Calculated properties

Calculations on C5H3ClN2O2 (space group P1, triclinic) (at 2 GPa) with rVV10 yield a minimum optical phonon frequency ω_min at the Γ point (imaginary modes negative) of 74.14 cm-1.